DFT results

Q: What does HSE06 hybrid DFT give for an N vacancy near the interface of amorphous Al2O3 on amorphous Si3N4 (5.2 Å into the amorphous Si3N4 from interface 2, at a site bonded to 3 Si) (remark: one site in one model; a metastable level; this method missed its lab check; includes rebonding)?
A: The vertical level above valence band of amorphous Si3N4 (charge 0 to -1) is 3.26 eV, the relaxation energy after the vertical transition (charge 0 to -1) is 1.11 eV, the vertical level above valence band of amorphous Si3N4 (charge -1 to 0) is 0.80 eV, the relaxation energy after the vertical transition (charge -1 to 0) is 1.35 eV and the mass-weighted displacement ΔQ between the charge states (0/-1) is 9.4 amu^½ Å.